First-principles data

Task: estimate the harmonic transition-state theory on r2SCAN+rVV10//rev-vdW-DF2 result for decomposition of adsorbed Mo(C6H6)(CO)3 to adsorbed Mo(C6H6)(CO)2 and adsorbed CO on Mo(110) with 11.4 preadsorbed H atoms per nm² (supercell area of 1.75 nm²) (remark: the same calculation in rev-vdW-DF2 missed its lab check on clean surfaces' barriers; the barrier may be too high, as the path starts above the reactants' lowest state; only an estimate, as no saddle converged; may be too fast, as any rise to the separated fragments isn't counted).
Answer: lg(k_fwd/s⁻¹) at 200 °C 3.6, lg(k_fwd/s⁻¹) at 300 °C 5.3, lg(k_fwd/s⁻¹) at 400 °C 6.5 and log10 of the probability of reaction per impinging gas molecule at 300 °C, provided the layer does not block it 0.0

Q: What does harmonic transition-state theory on RPBE//rev-vdW-DF2 give for splitting of SiCl2N(CH3)2* into N(CH3)2* + SiCl2* on the mixed silicon/titanium-terminated Ti5Si3(0001) surface (remark: the program warned about an electronic state)?
A: The lg(k_fwd/s⁻¹) at 200 °C is 0.4, the lg(k_fwd/s⁻¹) at 300 °C is 2.8, the lg(k_fwd/s⁻¹) at 400 °C is 4.5 and the log10 of the reverse reaction rate per site in s⁻¹ at unit coverages and 300 °C is 2.3.

Task: estimate the harmonic transition-state theory on r2SCAN+rVV10//rev-vdW-DF2 result for the reaction CH3OH* → CH2OH* + H* on Ir(211) precovered with 9.1 CO per nm² (1.09 nm² cell) (remark: the same calculation in rev-vdW-DF2 missed its lab check on clean surfaces' barriers).
Answer: lg(k_fwd/s⁻¹) at 200 °C 4.2, lg(k_fwd/s⁻¹) at 300 °C 5.6, lg(k_fwd/s⁻¹) at 400 °C 6.6 and log10 of the probability of reaction per impinging gas molecule at 300 °C, provided the layer does not block it -3.9

Task: estimate the harmonic transition-state theory on rev-vdW-DF2 result for the reaction AlH2(Cp)* → AlH(Cp)* + H* on Al/Cu-terminated θ-CuAl2(101) (remark: this method missed its lab check on barriers; an earlier saddle may be higher).
Answer: lg(k_fwd/s⁻¹) at 200 °C 11.3, lg(k_fwd/s⁻¹) at 300 °C 11.4, lg(k_fwd/s⁻¹) at 400 °C 11.5, log10 of the reverse reaction rate per site in s⁻¹ at unit coverages and 300 °C 8.9 and reactive sticking coefficient at 300 °C (log10) 0.0

Task: estimate the harmonic transition-state theory on rev-vdW-DF2 result for the SiF(a) → F(a) + Si(a) dissociation step on the Pt(111) facet (remark: this method missed its lab check on barriers; the saddle has no imaginary mode on a rigid slab).
Answer: lg(k_fwd/s⁻¹) at 200 °C -12.5, lg(k_fwd/s⁻¹) at 300 °C -7.9, lg(k_fwd/s⁻¹) at 400 °C -4.8 and log10 of the reverse reaction rate per site in s⁻¹ at unit coverages and 300 °C 13.0

Task: estimate the harmonic transition-state theory on RPBE//rev-vdW-DF2 result for CH3_ad → CH2_ad + H_ad on Ru(10-15) with a pre-existing CH3 adlayer of density 7.4 nm⁻² (supercell area of 1.35 nm²).
Answer: lg(k_fwd/s⁻¹) at 200 °C 9.1, lg(k_fwd/s⁻¹) at 300 °C 9.8, lg(k_fwd/s⁻¹) at 400 °C 10.3 and log10 of the reverse reaction rate per site in s⁻¹ at unit coverages and 300 °C 7.6

Q: What does harmonic transition-state theory on optB88-vdW//rev-vdW-DF2 give for the reaction Cu(Me-amd)* → Cu* + Me-amd* on Al/Cu-terminated η2-CuAl(001) (axes b < c < a) (Me-amd: N,N'-dimethylacetamidinate) (remark: the same calculation in rev-vdW-DF2 missed its lab check on barriers)?
A: The lg(k_fwd/s⁻¹) at 200 °C is 8.8, the lg(k_fwd/s⁻¹) at 300 °C is 9.5, the lg(k_fwd/s⁻¹) at 400 °C is 10.0, the log10 of the reverse reaction rate per site in s⁻¹ at unit coverages and 300 °C is 5.8 and the reactive sticking coefficient at 300 °C (log10) is 0.0.

Task: estimate the harmonic transition-state theory on optB88-vdW//rev-vdW-DF2 result for *Al(C2H5)3 decomposition to *Al(C2H5)2 + *C2H5 over the Al-terminated (110) facet of Al3Ta already covered by 7.2 Cl adatoms per nm² (supercell area of 1.4 nm²) (remark: the same calculation in rev-vdW-DF2 missed its lab check on clean surfaces' barriers; the surface itself rearranges; the layer rearranges into a lower form than its reference; the barrier may be far too high, as the path may not begin at the reactant's lowest pose; counts from the reactant's rearranged layer; the top may be too high, as its layer is in a higher form than the reactant's; may include a further rebuilding of the surface; may be too fast, as any rise to the separated fragments isn't counted).
Answer: lg(k_fwd/s⁻¹) at 200 °C 4.6, lg(k_fwd/s⁻¹) at 300 °C 5.8 and lg(k_fwd/s⁻¹) at 400 °C 6.6